First-principles data

| Compound | Symmetry | Method | Atomic volume [Å³ per atom] |
|---|---|---|---|
| Be2(BO3)(NO3) | P1 | r²SCAN | 10.7 |